| Compound | Symmetry | Case | Theory | Remark | Energy relative to the unstrained structure [meV/atom] |
|---|---|---|---|---|---|
| AuIn2 | Fm-3m | +3% biaxial strain in the (110) plane, other dimensions held | HISS+SOC | doubtful | 16.73 |